First-principles data

orthorhombic Ir2GeSb in Pmc21 | r²SCAN (remark: metallic, and in good metals electrons carry most of the heat) | electronic thermal conductivity by Wiedemann Franz at 300 K 37 W/(m K) | bulk over shear modulus 2.18 | longitudinal sound speed 4.48 km/s | transverse sound speed 2.39 km/s | mean sound speed 2.67 km/s | Debye temperature 307 K | minimum lattice thermal conductivity 0.77 W/(m K)
K3Sc3HfTe8 in R-3m | r2SCAN+rVV10 | electrons per atom (filled shells, K 3p) 6.0 | band centre from the valence band top (filled shells, K 3p) -14.39 eV | electrons per atom (filled shells, Sc 3d) 1.7 | electrons per atom (filled shells, Hf 5d) 2.7 | electrons per atom (filled shells, Te 5s) 1.8 | band centre from the valence band top (filled shells, Te 5s) -10.72 eV
orthorhombic K2LaCl5 in Pnma | r2SCAN+rVV10 shifted to the HSE06 gap | onset of direct absorption at 1 per μm 6.39 eV | calculated onset above band gap 0.12 eV | onset of direct absorption at 10 per μm 6.54 eV | direct absorption at 589 nm 0.00 per μm | efficiency of an ideal solar cell 0.5 μm thick by direct absorption 0.0 %
tetragonal Ce2Ni2In in P4/mbm | r²SCAN | mean Bader charge (Ce) 1.22 e | mean Bader charge (Ni) -0.96 e | mean Bader charge (In) -0.52 e
RbNa2Ag3As2 in R-3m | r2SCAN+rVV10 | formation energy -0.38 eV per atom
hexagonal Cr4AlC2P in P-6m2 | r²SCAN | mean Bader basin volume (Cr) 9.8 Å³ | mean Bader basin volume (Al) 14.8 Å³ | mean Bader basin volume (C) 10.0 Å³ | mean Bader basin volume (P) 15.3 Å³
KSbI4 in C2/m | HSE | calculated least direct gap 2.21 eV | calculated band gap with spin-orbit coupling 1.76 eV | calculated least direct gap with spin-orbit coupling 1.86 eV
orthorhombic Li5SbS4Cl2 in Amm2 | r²SCAN | quadrupole coupling size (Cl) 2.73 MHz | highest NQR line (Cl) 1.48 MHz
tetragonal SrCdBiH in P4/nmm | r²SCAN | calculated band gap 0.76 eV
orthorhombic Ho5Ni2In4 in Pbam | r²SCAN | formation energy -0.62 eV per atom
cubic Ir2GaAl in Fm-3m | r²SCAN | plasma frequency 4.59 eV | rms Fermi velocity 6.97 ×10⁵ m/s | resistivity times mean free path 20.7 ×10⁻¹⁶ Ω m²
Gd3Si2O8Br in Ima2 | r2SCAN shifted to the HSE06 gap | onset of direct absorption at 1 per μm 6.06 eV | calculated onset above band gap 0.41 eV | onset of direct absorption at 10 per μm 6.93 eV | direct absorption at 589 nm 0.00 per μm | efficiency of an ideal solar cell 0.5 μm thick by direct absorption 0.0 %
Cs3Y2ThS6 in C2/m | r2SCAN+rVV10 | width of hyperbolic range 0.00 eV | mean interband ε2 from 800 to 2500 nm 0.65
cubic NiHg4 in Im-3m | r²SCAN | unscreened plasma energy of free electrons 3.72 eV | lowest plasmon 8.93 eV | plasmonic quality −ε1/ε2 at 633 nm 0.36 | sunlight absorbed by an opaque piece 36 % | daylight through a 10 nm film 25 % | mean interband ε2 from 800 to 2500 nm 48
C6H14Cl2N8Sn in P21/c | r2SCAN+rVV10 | formation energy -0.12 eV per atom
bcc W | r²SCAN | absorption of a small sphere in water (400 to 700 nm) 11 μm²/μm³ | absorption of a small sphere in water (700 to 1350 nm) 5.6 μm²/μm³